r2SCAN+rVV10 predicts that a 6-layer stack of MoS2 in AbA BcB CaC AbA CaC AbA stacking (sites lettered from the bottom, anions in capitals) has an out-of-plane distance between the interfacial atomic planes of layers 1 and 2 from the bottom of 3.103 angstrom, an out-of-plane distance between the interfacial atomic planes of layers 2 and 3 from the bottom of 3.094 angstrom, an out-of-plane distance between the interfacial atomic planes of layers 3 and 4 from the bottom of 3.093 angstrom, an out-of-plane distance between the interfacial atomic planes of layers 4 and 5 from the bottom of 3.096 angstrom and an out-of-plane distance between the interfacial atomic planes of layers 5 and 6 from the bottom of 3.105 angstrom.
r2SCAN+rVV10 predicts that a 6-layer WSe2 film with stacking AbA BcB CaC BcB CaC AbA, lettered from the bottom (bottom-up stacking notation, uppercase anions) has an out-of-plane distance between the interfacial atomic planes of layers 1 and 2 from the bottom of 3.275 angstrom, an out-of-plane distance between the interfacial atomic planes of layers 2 and 3 from the bottom of 3.266 angstrom, an out-of-plane distance between the interfacial atomic planes of layers 3 and 4 from the bottom of 3.266 angstrom, an out-of-plane distance between the interfacial atomic planes of layers 4 and 5 from the bottom of 3.267 angstrom and an out-of-plane distance between the interfacial atomic planes of layers 5 and 6 from the bottom of 3.275 angstrom.
DFT (LDA) predicts that a stack of α-In2Se3 (fourfold side up), α-In2Se3 (fourfold side down) and α-In2Se3 (fourfold side down) (bottom to top) in AcBbA CaAbC BcCaB stacking (bottom-up stacking notation, uppercase anions) (remark: not checked against measurements; rough, as the gap is nearly or fully closed) has an out-of-plane distance between the interfacial atomic planes of layers 1 and 2 from the bottom of 2.892 angstrom and an out-of-plane distance between the interfacial atomic planes of layers 2 and 3 from the bottom of 2.919 angstrom.